Relaxed structures from a DFT study of the aqueous cleavage of the Ti-N bond of Ti(OH)3-NH2 (a cluster model of the oxidised surface of a nitride of Ti) by HF; 3 further explicit waters

They can include metastable forms and fragments. Learned potentials proposed many of the starting structures.

An intermediate (1 F, 12 H, 1 N, 6 O and 1 Ti atoms, singlet), relaxed in B3LYP-D4 in a continuum of water:
21
pbc="F F F"
O -1.836 -1.456 -1.577
Ti -0.373 -0.284 -1.378
O 1.429 0.599 -0.435
O -0.042 0.257 -2.909
N 1.027 -2 -1.459
F -1.324 1.185 -0.589
O -1.076 2.674 1.607
O -0.467 -1.189 0.951
O 0.873 0.896 2.177
H -2.155 -1.655 -2.47
H 1.698 1.433 -0.851
H 1.041 -2.5 -0.567
H 1.987 -1.712 -1.659
H 0.761 -2.677 -2.179
H -1.25 2.158 0.783
H 0.2 1.624 2.157
H -1.89 2.604 2.128
H -1.39 -1.253 1.238
H -0.044 -0.562 1.578
H 1.473 1.076 2.916
H 1.358 0.783 0.539

The products' complex (1 F, 12 H, 1 N, 6 O and 1 Ti atoms, singlet), relaxed in B3LYP-D4 in a continuum of water:
21
pbc="F F F"
O -0.121 0.12 1.67
Ti -0.242 -1.52 0.736
O -0.619 -2.392 2.352
O -1.619 -0.875 -0.375
N 2.046 1.069 -1.118
F -0.36 -3.214 -0.114
O -2.147 1.645 -1.251
O 1.532 -1.376 0.089
O 0.043 2.448 0.264
H -0.014 0.196 2.63
H -3.006 1.911 -0.892
H -1.97 -1.509 -1.02
H 1.895 1.028 -2.131
H 2.991 1.421 -0.935
H 1.928 0.11 -0.7
H -0.753 2.33 -0.304
H -2.008 0.718 -0.927
H -0.725 -3.353 2.273
H 1.831 -2.129 -0.446
H 1.331 1.702 -0.675
H -0.013 1.67 0.875

The reactants' complex (1 F, 12 H, 1 N, 6 O and 1 Ti atoms, singlet), relaxed in B3LYP-D4 in a continuum of water:
21
pbc="F F F"
O -0.435 -2.745 -1.199
Ti 0.348 0.721 0.962
O -1.249 -0.565 1.46
O 1.23 0.605 2.348
N 1.861 1.741 -0.254
F -2.471 -1.267 -0.586
O -0.81 0.65 -1.252
O -0.656 2.294 1.131
O 1.197 -1.016 -0.046
H -0.328 -2.782 -2.162
H -1.021 -1.334 2.005
H 2.733 1.208 -0.313
H 2.098 2.663 0.121
H 1.532 1.882 -1.213
H -1.813 -0.905 0.672
H -1.532 -0.024 -1.151
H -1.264 1.494 -1.394
H -1.29 -2.253 -1.042
H -0.546 2.844 1.921
H 0.602 -1.683 -0.508
H 1.814 -1.529 0.498
